r²SCAN on HSE06 geometries gives Si on Hf's site next to interstitial O in monoclinic HfO2 (P21/c) (charge +1, spin 1/2, about C1 symmetry, nucleus: Si with 6 O at 1.72 to 1.88 Å, part of the defect, 1.83 Å from the atom with the most spin) a net spin on the atom (in its Voronoi cell) of -0.008 electrons.
DFT (PBEsol) predicts that Y-doped polar orthorhombic ZrO2 (Pca2₁) with Y on 6.25% of cation sites and charge-compensating vacancies on 1.56% of O sites (ε_biax = +1%, (111) film, one Zr30Y2O63 SQS, monodomain, axes: 1 long, 3 along P (P = 0 in fluorite)) (remark: not checked against measurements) has a piezoelectric constant d33,f of a clamped film (along its normal) of -0.25 pm/V.
DFT-LDA predicts that rock salt AlN with Hf on 18.8% of the cation sites and compensating vacancies on 6.25% of the cation sites (stress-free, one quasi-random Al36Hf9N48 cell) (remark: not checked against measurements) has a lattice constant a of 4.143 Å.
HSE06 hybrid DFT predicts that a vacancy–Hf defect pair (V_O–Hf_Si) in α-quartz silica (total magnetic moment 0 μB for q = +2 and 1 μB for q = +1, metastable configuration at q = +1) (remark: it has rearranged away from the named sites; one charge is never the lowest (negative U); an unsure charge correction; other motions may carry the capture; one vibration describes it poorly; such barriers missed their lab check, and real ones can be far lower) has a Marcus capture barrier (electron capture at charge +2) of 0.29 eV.
HSE06-D3(BJ)//r²SCAN+rVV10 predicts that MoOCl4 adsorbed on amorphous Ta2O5 with 4.7 OH/nm² (1.27 nm² surface unit cell) (remark: not checked against measurements; includes a surface proton's move; one patch of a glass that a learned potential made; the slab has a lower form) has a molecular adsorption energy (negative if bound) of -1.84 eV.
r²SCAN+rVV10 gives Na adatom on free-standing 1H-MoS2 monolayer with a MoS_6 vacancy, one Mo removed with all six nearest S (at the saddle point for penetration through the sheet) a distance from the sheet's mid-plane of 0.00 Å, a Bader charge of Na of 0.76 e, a Hirshfeld moment of Na of 0.12 μB, a net spin moment of 5 μB, a shortest Na-Mo distance of 3.14 Å and a deformation energy of the sheet of 0.05 eV.
binary-encounter-Bethe (BEB) theory on Hartree-Fock orbitals with an ωB97M-V threshold gives gaseous Al(O2CH)3 (name: tris(formato)aluminium) (remark: not checked against measurements) an electron-impact ionization rate coefficient (Maxwellian electrons, kT = 2 eV) of 8.8e-17 m³/s, an electron-impact ionization rate coefficient (Maxwellian electrons, kT = 3 eV) of 1.1e-15 m³/s, an electron-impact ionization rate coefficient (Maxwellian electrons, kT = 5 eV) of 1e-14 m³/s and an electron-impact ionization rate coefficient (Maxwellian electrons, kT = 10 eV) of 7.1e-14 m³/s.
LAK on r²SCAN geometries gives 4H-SiC (P63mc) with Ge on 2.08% of the C sites (1.0×10²¹ cm⁻³) (periodic array of neutral dopants, site beside 4 Si (quasi-cubic), at the undoped r2SCAN lattice, site symmetry 3m, no spin-orbit coupling) (remark: not checked against measurements; another form is close in energy, and other methods may prefer it) a shift on doping of the fourth-lowest level into which the conduction band edge splits of 0.226 eV and a spectral weight of the fourth-lowest level into which the conduction band edge splits of 11 %.
optB88-vdW//rev-vdW-DF2 predicts that the surface reaction CH3OH(a) → CH3(a) + OH(a) over Ni-terminated Ni2Si(100) (δ phase, axes b < a < c) (remark: the same calculation in rev-vdW-DF2 missed its lab check) has an activation barrier from the adsorbed reactant of 1.42 eV and an energy of the transition state relative to the gas-phase reactant of 0.56 eV.
r²SCAN+rVV10 predicts that one Pd atom on free-standing graphene with a Stone-Wales defect (where it lands) (remark: this method missed its lab check) has a distance from the sheet's mid-plane of 2.16 Å.
PBE0-D3(BJ) predicts that gaseous AlMeCl2(PMe3) has a Al-C distance (centre to ligand) of 1.946 Å, a Al-Cl distance (centre to ligand) of 2.149 Å, a Al-P distance (centre to ligand) of 2.432 Å, an intrinsic atomic orbital charge on the central Al of 0.85 e and a Bader charge on the central Al of 2.36 e.
PBE0-D3(BJ) predicts that gaseous Ga(dmamp)3 (dmamp: 1-dimethylamino-2-methyl-2-propoxo) has a shortest Ga-O distance (centre to ligand) of 1.821 Å, a longest Ga-O distance (centre to ligand) of 1.842 Å, a shortest Ga-N distance (centre to ligand) of 2.222 Å, a longest Ga-N distance (centre to ligand) of 4.373 Å, an intrinsic atomic orbital charge on the central Ga of 1.04 e and a Bader charge on the central Ga of 1.92 e.
PBE0-D3(BJ)//ωB97X-D3(BJ) predicts that the gas-phase dissociation C2H5F → CH3CHF + H (parent molecule: fluoroethane) (remark: not checked against measurements) has a bond dissociation energy at 0 K of 4.01 eV.
DFT (PBEsol) predicts that polar orthorhombic (Pca21) ZrO2 with Ce on 12.5% of the cation sites (stress-free, one quasi-random Zr28Ce4O64 cell) has a lattice constant a of 5.290 Å, a lattice constant b of 5.102 Å and a lattice constant c of 5.129 Å.
r2SCAN meta-GGA gives ZrO2 + 6.25 at.% Ti (cation basis), orthorhombic Pbca, antipolar (in-plane lattice fixed to the polar phase's (001) plane at -2% biaxial strain, most stable orientation of this phase, one Zr30Ti2O64 special quasirandom structure) (remark: not checked against measurements) a shortest edge of the pseudocubic cell of 4.951 Å, a middle edge of the pseudocubic cell of 5.182 Å and a longest edge of the pseudocubic cell of 5.251 Å.
DFT (PBEsol) gives wurtzite AlN with 8.33% Ca and 8.33% Ti on the cation sublattice (film orientation (0001), 0% biaxial strain, Al40Ca4Ti4N48 simulation cell, one quasi-random structure) (remark: not checked against measurements) a static permittivity perpendicular to c (at fixed strain) of 9.60 and a static permittivity along c (at fixed strain) of 12.18.